DFT results

1. ZrTi2N3 [P4/nmm]: r²SCAN cell length a 3.100 angstrom, lattice parameter c 13.07 angstrom, ρ_calc 6.051 g/cm³, avg. NN distance rNN 2.105 angstrom
2. BCu2GaTe4 [I-4, tetragonal], +1% uniaxial strain along [100]: HSE computed band gap Eg 1.56 eV
3. HfZr4Cu [P4/mmm]: GGA-PBEsol (remark: without LO-TO splitting) highest Γ-point phonon frequency 187 cm⁻¹
4. Ca4Ni3PtGa2 [Cm]: r²SCAN formation energy per atom -0.51 eV/atom
5. Cl4PoTe3 [Cm, monoclinic]: PET-MAD-S 1.6+D3(BJ) (machine-learned potential) formation energy per atom -0.50 eV/atom
6. TiWRu6 [P4/mmm]: PET-OMAD-S (machine-learned potential) incompressibility 279 GPa
7. BeCu2F8Mg [P-1, triclinic]: SevenNet-l3i5 (machine-learned potential) Debye temperature from elastic constants 446.7 K
8. S3SiZn [R-3, rhombohedral]: HSE incompressibility 36 GPa
9. In2MgSSeTe2 [P1, triclinic]: DFT-LDA (remark: doubtful: it includes the strain energy of another functional's geometry) formation energy per atom -0.59 eV/atom
10. BaMoO4 [I4_1/amd, tetragonal]: r²SCAN electron effective mass m* 1.11 mₑ
11. AuBrClINa4 [P2/m, monoclinic], -1.6% uniaxial strain along [001]: PBE0 computed band gap Eg 3.55 eV
12. KSe [P6_3/mmc, hexagonal]: HSE computed band gap Eg 1.95 eV
13. AsCa3Na3Sb2 [P-62m, hexagonal]: HSE computed band gap Eg 1.75 eV
14. MgZr [P-3m1, trigonal]: AM05 volume 22.6 Å³ per atom
15. AgKMgS2 [P2/c, monoclinic]: DFT-LDA (remark: doubtful: it relaxed to a cell whose proportions differ from the given one's by over 8%) formation energy per atom -1.01 eV/atom
16. Co2GeS4 [I-42m, tetragonal]: HSE (remark: doubtful: it relaxed to a cell whose proportions differ from the given one's by over 8%) computed direct band gap 3.108 eV, harmonic mean of the directional hole effective masses 1.855 mₑ, largest local magnetic moment (spin contribution) 2.531 Bohr magnetons
17. Au2LiNaPb2Te4 [P2, monoclinic]: r²SCAN (remark: without LO-TO splitting) highest Γ-point phonon frequency 206 cm⁻¹
18. AlTiW2 [P4_2/mmc, tetragonal]: r²SCAN ρ_calc 11.84 g/cm³, avg. NN distance rNN 2.558 angstrom, cell length a 5.038 angstrom, lattice parameter c 4.892 angstrom, average of the 2 shortest interatomic distances from the Ti site 2.446 angstrom
19. PbSn4 [I4/m, tetragonal]: HSE softest optical mode frequency at q = 0 (negative if unstable) 52.49 cm⁻¹
20. Cd3STe3Zn [Pmm2, orthorhombic]: PET-OMat-S (machine-learned potential) volume 31.7 Å³ per atom
21. Ga2MgTi [P4/mmm, tetragonal], +1.6% uniaxial strain along [001]: AM05 volume 16.1 Å³ per atom
22. F6HgKNa [P312, trigonal]: r²SCAN computed band gap Eg 0.00 eV
23. Al2As3In3P2 [R3m, rhombohedral]: r2SCAN+D3(BJ)-ATM+SOC volume 24.8 Å³ per atom
24. MgCdS2 [R3m], +1.5% biaxial strain in the (0001) plane, other dimensions held: HSE06+BSE real part of the complex refractive index at 589 nm with excitonic effects 2.511